a-Al2O3 with an OH site density of 7.2 sites/nm², reaction C4H4N* + H* → pyrrole at a full inhibitor layer of pyrrole (bound by pyrrole + OH* → C4H4N* + H2O; 2.7 per nm²), A = 1.11 nm² per cell
functional: r²SCAN+rVV10
remark: one patch of a glass that a learned potential made; the slab has a lower form
Bader charge of the reacting Al atom at the transition state: 2.58 e
Bader charge of the reacting O atom at the transition state: -1.59 e
Bader charge of the reacting H atom at the transition state: 0.57 e
Bader charge of the reacting N atom at the transition state: -1.44 e